Formula, Symmetry, Theory, Result
PuTh₂Ca₃As₆, C2/m, r²SCAN+rVV10, NN Pu–As separation 2.91 Å; NN Th–As separation 2.97 Å; NN Ca–As separation 3.01 Å
CaPtAu, Imma, DFT (r2SCAN), smallest gold–gold separation d_min 2.75 Å; NN Pt–Au separation 2.75 Å; NN Ca–Pt separation 3.20 Å
PuCu₅Br₁₂, C2/m, r²SCAN+U+rVV10, NN Cu–Br separation 2.45 Å; NN Pu–Br separation 2.75 Å
SnKCl₂F, P2₁/m, r²SCAN+rVV10, NN Sn–F separation 2.05 Å; NN K–F separation 2.68 Å; NN Sn–Cl separation 2.79 Å
Zr₃Eu₅S₁₂, P6̄2m, DFT (r2SCAN), NN Zr–S separation 2.55 Å; NN Eu–S separation 2.88 Å
Ga₂SrP₂, P2/m, DFT (r2SCAN), smallest gallium–gallium separation d_min 2.40 Å; NN Ga–P separation 2.41 Å; NN Sr–P separation 2.99 Å
PuPdRbS₃, P2₁/m, r²SCAN+rVV10, NN Pd–S separation 2.35 Å; NN Pu–S separation 2.68 Å; NN Rb–S separation 3.37 Å
Bi₃GaAu, Ima2, r²SCAN+rVV10, NN Au–Ga separation 2.49 Å; NN Ga–Bi separation 2.76 Å; smallest bismuth–bismuth separation d_min 3.10 Å
Mn₈MoSc₃, P1, DFT (r2SCAN), smallest manganese–manganese separation d_min 2.45 Å; NN Mo–Mn separation 2.87 Å; NN Sc–Mn separation 2.87 Å
C₁₄H₁₀Br₂CuN₄, P2₁/c, r²SCAN+rVV10, NN C–H separation 1.08 Å; smallest nitrogen–nitrogen separation d_min 1.32 Å; smallest carbon–carbon separation d_min 1.38 Å; NN Cu–N separation 1.99 Å; NN Cu–Br separation 2.43 Å
C9H16O5S, P21, r²SCAN+rVV10, NN H–O separation 0.98 Å; NN C–H separation 1.09 Å; NN H–S separation 1.35 Å; NN C–O separation 1.40 Å
Al₅PtSc, P4/mmm, DFT (r2SCAN), NN Pt–Al separation 2.54 Å; smallest aluminum–aluminum separation d_min 2.81 Å; NN Sc–Al separation 2.88 Å